First-principles data

* Ir1 Mo3 Pt1 Ru1 (Amm2), +1.2% uniaxial strain along [001]: DFT-r2SCAN distance from platinum to the furthest atom in its first coordination sphere 2.872 Å, mean ε_trans -0.352 %
* Mn1 Pt7 (Cmmm), +1.5% biaxial strain in the (001) plane: DFT-PBEsol distance from platinum to the furthest atom in its first coordination sphere 2.884 Å, strain perpendicular to the (001) plane -1.966 %
* AgPtCu2 (P2/c), -1% biaxial strain in the (001) plane: DFT-r2SCAN distance from platinum to the furthest atom in its first coordination sphere 2.790 Å, strain perpendicular to the (001) plane 0.844 %
* Au2 La1 Pt1 (C2/c), +1.6% uniaxial strain along [100]: DFT-r2SCAN distance from platinum to the furthest atom in its first coordination sphere 3.164 Å, mean ε_trans -0.603 %
* Fe6Pt5Ni (Immm), +2% biaxial strain in the (100) plane: DFT-PBEsol distance from platinum to the furthest atom in its first coordination sphere 2.782 Å, strain perpendicular to the (100) plane -2.462 %
* Mn3 Pt7 (C2/m), -3% uniaxial strain along [010]: DFT-r2SCAN distance from platinum to the furthest atom in its first coordination sphere 2.855 Å, mean ε_trans 1.266 %
* Ge2 Pt3 Si1 Ti3 (Imm2): DFT-r2SCAN distance from platinum to the furthest atom in its first coordination sphere 2.612 Å